r²SCAN gives diffusion of the pair of substitutional Ge and a vacancy on Si sites along the (114)[1-10] symmetric tilt grain boundary in C11b WSi2 (remark: not checked against measurements) a ΔEm ([11̄0]) of 1.87 eV, a ΔEm ([221̄]) of 2.73 eV and a minimum migration barrier over directions, relative to the bulk value of 1.05 eV.
RPBE predicts that in-plane diffusion of the N interstitial within the (101) twin boundary in MnP-type NiSi (remark: not checked against measurements; some host atoms leave their sites in the lowest form) has a ΔEm ([1̄01]) of 1.64 eV.
r²SCAN predicts that K migration by the vacancy mechanism in Pd2Si [P-62m] (on Pd's site, paired with a vacancy of Pd) (remark: not checked against measurements; activation energies built on it missed their lab check) has an activation energy for migration within the (001) plane of 1.26 eV, an upper limit on the migration energy for diffusion in all three dimensions of 4.42 eV and a maximum saddle-point energy of the dopant-moving jumps, with the lowest dopant–vacancy pair as zero of 1.25 eV.
r²SCAN gives vacancy-mediated migration of Ni in OsAl [#221] (on Al's site, paired with a vacancy of Al) (remark: not checked against measurements; an upper bound; activation energies built on it missed their lab check) a migration energy for three-dimensional diffusion of 4.04 eV and a maximum saddle-point energy of the dopant-moving jumps, with the lowest dopant–vacancy pair as zero of 1.83 eV.
RPBE predicts that diffusion of the pair of substitutional Si and a vacancy on Al sites along the Σ5 (310)[001] symmetric tilt grain boundary in θ-CuAl2 (remark: not checked against measurements) has a ΔEm ([001]) of 1.20 eV, a ΔEm ([13̄0]) of 1.49 eV, a minimum migration barrier over directions, relative to the bulk value of 0.49 eV and a migration barrier in the easiest direction minus the bulk's, plus the segregation energy of -0.47 eV.
PBEsol on r2SCAN geometries predicts that vacancy-mediated migration of Pt in Ru₂Al₃ [#139] (on Ru's site, paired with a vacancy of Ru) (remark: not checked against measurements; an upper bound; activation energies built on it missed their lab check) has an activation energy for migration within the (001) plane of 3.38 eV, an upper limit on the migration energy for diffusion in all three dimensions of 6.86 eV and a maximum saddle-point energy of the dopant-moving jumps, with the lowest dopant–vacancy pair as zero of 3.10 eV.
r²SCAN gives diffusion of the pair of substitutional Cu and a vacancy on Ni sites along the Σ9 (221)[1-10] symmetric tilt grain boundary in CsCl-type NiAl (remark: not checked against measurements; a path might leave an antisite behind; a lower path may exist) a ΔEm ([114̄]) of 2.80 eV, a minimum migration barrier over directions, relative to the bulk value of -0.63 eV and a migration barrier in the easiest direction minus the bulk's, plus the segregation energy of -1.21 eV.
optB86b-vdW on r2SCAN geometries predicts that vacancy-mediated migration of Y in diniobium nitride [#162] (on Nb's site, paired with a vacancy of Nb) (remark: not checked against measurements; activation energies built on it missed their lab check) has an activation energy for migration within the (001) plane of 3.34 eV, an upper limit on the migration energy for diffusion in all three dimensions of 3.54 eV and a maximum saddle-point energy of the dopant-moving jumps, with the lowest dopant–vacancy pair as zero of 2.01 eV.
r²SCAN predicts that diffusion of the N vacancy along the Σ9 (221)[1-10] symmetric tilt grain boundary in rock-salt TiN (remark: not checked against measurements) has a ΔEm ([11̄0]) of 1.20 eV, a ΔEm ([114̄]) of 2.58 eV, a minimum migration barrier over directions, relative to the bulk value of -2.58 eV and a migration barrier in the easiest direction minus the bulk's, plus the segregation energy of -2.84 eV.
HSE06 predicts that Ag migration by the interstitial mechanism in zinc-blende GaP [F-43m] (path: the lowest for long-range travel, charge +1) (remark: not checked against measurements) has a migration energy of 0.38 eV.
optB86b-vdW on r2SCAN geometries gives Ti hopping between interstitial positions in trimolybdenum silicide [#223] (remark: not checked against measurements) a migration energy for three-dimensional diffusion of 0.98 eV, a highest saddle-point energy along the Ti diffusion path relative to bulk Ti of 7.17 eV, a relative energy of the true interstitial configuration, referenced to the most stable configuration with the atom on a host site of 0.11 eV and a migration barrier for purely interstitial diffusion, without occupying a host lattice site of 0.88 eV.
RPBE on r2SCAN geometries gives Fe migration by the interstitial mechanism in ZrB2 [P6/mmm] (remark: not checked against measurements) an activation energy for migration within the (001) plane of 1.39 eV, a migration energy for three-dimensional diffusion of 1.70 eV, a relative energy of the true interstitial configuration, referenced to the most stable configuration with the atom on a host site of 0.71 eV and a migration barrier for purely interstitial diffusion, without occupying a host lattice site of 0.68 eV.